Simulation summary

Calculations on SrCa(O2)2 (space group C2/m) with DFT-HSE06 yield a calculated least direct gap of 4.90 eV and a calculated band gap with spin-orbit coupling of 4.90 eV.
With DFT-HSE06, we obtain for GaPHI (space group P3m1) a calculated least direct gap of 1.36 eV and a calculated band gap with spin-orbit coupling of 1.00 eV.
Calculations on YScTe2Se2 (space group P-1) with DFT-HSE06 yield a calculated least direct gap of 0.65 eV.
With DFT-HSE06, we obtain for WCrSi4 (space group P6422) a calculated least direct gap of 1.15 eV.